DFT results

orthorhombic NaAlAsI (Fmmm)
functional: DFT (PBE)
low-frequency dielectric constant: 21.5

tetragonal Pt-Cu-Al compound PtCuAl4 (P4/mmm), Ag_Cu, site fraction 1/4
functional: DFT (PBE)
average DOS within approximately ±0.4 eV of the Fermi level: 0.343 states/eV per atom

orthorhombic Al4P3As (Amm2), neutral v_Al (next to 4 P), (001) biaxial strain ε = -1.2%, 32-atom cell, relative to the pure elements
functional: PBE+D3
remark: doubtful: it includes the strain energy of another functional's geometry
ΔEf: 5.08 eV

In3PAs2 (P3m1), neutral In vacancy (next to 3 As and 1 P), 24-atom cell, from the pure elements
functional: r2SCAN meta-GGA
remark: doubtful: it includes the strain energy of another functional's geometry
ΔEf: 4.17 eV

cubic potassium tantalum oxide KTaO3 (Pm-3m), neutral v_O, 40-site supercell, all Δμ = 0 relative to the elemental phases
functional: DFT (PBEsol)
remark: doubtful
ΔEf: 6.17 eV

orthorhombic In5P4As (100) (Imm2), 8.5 Å thick film
functional: RPBE
calculated smallest valence-to-conduction band gap at the same k-point: 1.369 eV

trigonal niobium bismuth chloride NbBiCl (P3m1)
functional: rev-vdW-DF2
cell parameter a: 3.254 angstrom
unit-cell edge length c: 7.655 angstrom
mass per unit volume: 7.981 g cm⁻³
nearest-neighbor distance averaged over all atoms: 2.708 angstrom
mean spacing of neighbouring layers: 7.655 angstrom

monoclinic Ga5PAs4 (Cm), Sb_As (site 3 of 4), site fraction 1/12
functional: DFT (PBE)
remark: doubtful: it includes the strain energy of another functional's geometry
substitutional energy: 0.55 eV

orthorhombic K2Au2GeSe4 (001) (Fddd), 11.8 Å thick film
functional: DFT (PBE)
specific surface energy: 0.13 J m-2

orthorhombic RePtS2Te2 (Imm2)
functional: PET-MAD-S 1.6 (machine-learned potential)
enthalpy of formation: -0.35 eV per atom

CdI2-type MgI2, atomically thin sheet, 2 monolayers
functional: r²SCAN+D3(BJ)
electron affinity: 2.46 eV

orthorhombic Li4GeO4 (Cmcm), vanadium substituting for Ge, site fraction 1/4
functional: PBE+U
net spin magnetisation per cell: 1 Bohr magnetons
largest single-site spin moment (m_max): 0.922 Bohr magnetons